Computed values

Q: What does PBE+D3(BJ) give for ZrTiSe4 in P-3m1, no. 164 (same cell size and shape as ZrTiS4)?
A: The electronic DOS in a window of about ±0.2 eV centered on the Fermi energy is 0.256 states/eV per atom, the G_VRH is 45.42 GPa, the VRH Young's modulus is 113.9 GPa, the elastic stiffness c11 is 140.6 GPa, the elastic stiffness c12 is 37.40 GPa and the elastic stiffness c13 is 47.13 GPa.

Task: estimate the SevenNet-0 (machine-learned potential) result for LaNi3B4O12 in R32, no. 155.
Answer: bulk modulus K 94 GPa

Task: estimate the GGA-PBE result for In2GaPSb2 in Imm2, no. 44.
Answer: a-axis lattice constant 4.406 angstrom, b 13.34 angstrom, unit-cell edge length c 6.256 angstrom, D_calc 5.183 g/cc and average nearest-neighbour interatomic distance 2.600 angstrom

Task: estimate the HSE03 result for ScIn2AlO6 in Cm, no. 8.
Answer: calculated band gap 4.05 eV

Task: estimate the GGA-PBE result for WMo3N4 in C2/m, no. 12.
Answer: a-axis lattice constant 12.45 angstrom, b 2.858 angstrom, unit-cell edge length c 4.950 angstrom, D_calc 10.85 g/cc, average nearest-neighbour interatomic distance 2.174 angstrom and lattice angle β of the conventional cell 113.4 °

Q: What does GGA-PBE give for Sc3InN4 in C2/m, no. 12 (-3% equibiaxial strain in (001), other strain components zero)?
A: The average nearest-neighbour interatomic distance is 2.201 angstrom, the minimum first-shell distance around N is 2.178 angstrom and the first-shell N bond distance (max.) is 2.339 angstrom.

Task: estimate the LDA result for MgHfNb2 in Pmm2 (at 8 GPa).
Answer: electronic DOS in a window of about ±0.2 eV centered on the Fermi energy 1.063 states/eV per atom

Task: estimate the GGA-PBEsol result for InGaAlN3 in Imm2, no. 44.
Answer: calculated minimum direct band gap 1.155 eV